Cs3 F1 H2 (Immm) (+1.5% equibiaxial strain in (001)) was studied in PBEsol, where its static dielectric constant ε0 equals 11.7.
As1 Bi1 Ca1 O6 (P312) (ε_biax = +1% in the (11-20) plane, all other strains zero) was studied in r2SCAN, where its static dielectric constant ε0 equals 11.6.
I1 In1 O6 Ra1 (P312) (cell parameters taken from RaAlO6I) was studied in r2SCAN, where its static dielectric constant ε0 equals 10.3.
HgBe3S3Se (R3m) was studied in PBEsol (remark: doubtful), where its static dielectric constant ε0 equals 10.6.
Cl2 Cs2 F4 Se1 (I4/m) was studied in PBEsol, where its static dielectric constant ε0 equals 6.5.
Within r2SCAN, Ge1 O7 Sc2 Sn1 (Cm) is found to have a static dielectric constant ε0 of 12.3.
Cs1 K1 O2 Zn1 (I4mm) was studied in r²SCAN+D3(BJ), where its static dielectric constant ε0 equals 10.0.
Within LDA, Li1 Lu1 Ni1 Sn1 (F-43m) (remark: doubtful) is found to have a static dielectric constant ε0 of 28.5.
Be1 Cd3 Se4 (I-42m) was studied in PBEsol (remark: doubtful), where its static dielectric constant ε0 equals 10.7.
Ba2 Bi1 Nb1 O6 (C2/m) was studied in PBEsol (remark: doubtful: two programs disagree under PBEsol), where its static dielectric constant ε0 equals 142.2.
Within r2SCAN, Ag2 C3 Cu1 N3 S3 (Cm) (+2.4% equibiaxial strain in (001)) is found to have a static dielectric constant ε0 of 6.7.
Within r2SCAN, Cd1 Se2 Te6 Zn7 (Pmm2) (-1.6% equibiaxial strain in (010)) is found to have a static dielectric constant ε0 of 10.4.